At the optB86b-vdW level, Hf2AsTe2 (space group R-3m) shows a density of 8.97 g/cm³, an energy above competing phases of -17 meV/atom and a states at Fermi level of 0.33 per eV per atom.
According to r²SCAN+rVV10, Al1 Si1 Te3 (space group P3̄1m) has a shear modulus of 18 GPa and a Young's modulus of 45 GPa.
At the r²SCAN+U level, a neutral Fe vacancy in orthorhombic FeGaO3 (space group Pna21) (Fe-rich) shows a formation energy of 7.8 eV.
According to PBEsol, La3 O1 Ti1 (space group Pm3̄m) has a net magnetic moment of 0.0 μB/atom.
At the r²SCAN level, a (121)-oriented Ti2 Zn3 surface (space group P4/m) shows a surface energy of 1.6 J/m2.
According to r²SCAN+rVV10, La3 N1 Pb1 (space group Pm3̄m) has a volume of 27 Å³/atom.
According to r²SCAN, Al1 Cr2 O6 (space group P321) has a bulk modulus of 237 GPa.
According to HSE06, ordered Ag₂Te₀.₅S₂.₅ (space group I4/m) has a calculated band gap of 0.0 eV.
According to r²SCAN, a (311)-oriented Co2 Sc5 surface (space group C2/c) (ISPIN = 1) has a surface energy of 1.4 J/m2.
At the r²SCAN+rVV10, from the elastic constants level, Sc4Te3Se (space group Cmmm) shows a longitudinal sound speed of a polycrystal of 4.63 km/s, a shear sound speed of a polycrystal of 2.48 km/s and a Debye temperature from the elastic constants of 275 K.
According to r²SCAN, γ-TeO₂ has a density of 5.60 g/cm³, an energy above competing phases of -64 meV/atom and a cohesive energy of 3.71 eV/atom. As measured, TeO2 (P41212) has a cohesive energy of 3.57 eV per atom (heats of formation). As measured, TeO2 (phase not stated) has a density of 5.91 g/cm³ (one of two forms listed, form not named).
At the r²SCAN level, As1 Ca4 Cl5 (space group C2/m) shows a shear modulus of 14 GPa and a Young's modulus of 36 GPa.
At the HSE06 level, MgWN2 (space group P63/mmc) shows a calculated least direct gap of 2.41 eV.
At the r²SCAN+rVV10 level, a (100)-oriented As1 In1 Se1 surface (space group P2₁/m) shows an ionization energy of 5.4 eV.
At the r²SCAN+rVV10 level, Ho2MgTe4 (space group Fd-3m) shows a formation energy of -1.5 eV/atom.
According to RPBE, the (110) surface of Heusler Co2FeSn (space group Fm-3m) (slab: large) has an adsorption energy of OH by RPBE of -0.26 eV, an adsorption energy of CO by RPBE of -1.58 eV and an adsorption energy of OH less that of CO by RPBE of 1.33 eV.
At the G0W0 with the Wannier-Mott model (from r²SCAN) level, P3 Rb1 Zn4 (space group P4/mmm) (remark: with the binding by the Wannier-Mott model) shows a calculated optical gap by G0W0 and the Bethe-Salpeter equation of 1.03 eV.
According to r²SCAN, a (100)-oriented Cd1 Os1 Sc2 surface (space group Fm3̄m) has a work function of 3.4 eV.
According to r²SCAN, MgRhIn4 (space group I4/mcm) has a net magnetic moment of 0.0 μB/atom.
At the r²SCAN level, Ga2 Mg1 N4 Si1 (space group Pmn2₁) (elements: metals) shows an energy of the cheapest swap of two unlike atoms of 0.56 eV.
At the r²SCAN level, Cd1 O1 (space group Fm3̄m) shows a shear modulus of 53 GPa and a Young's modulus of 143 GPa.
According to HSE06, Ge1 K3 Te3 (space group C2/c) has a calculated least direct gap of 2.01 eV.
At the HSE06 level, Li5 Ni3 O10 Sn2 (space group P1) shows a formation energy of -1.7 eV/atom.
According to r²SCAN, against HSE06's band edges, substitutional Bi on the Si site in As3 Be2 P1 Si2 (space group C2) has a defect's donor level, below the conduction-band bottom of 0.57 eV, a defect's acceptor level, above the valence-band top of 1.50 eV, a defect's deepest level, from the nearer band edge of 0.57 eV, a peak of the defect's emission of 0.89 eV and a defect's classical barrier to capture of 1.39 eV.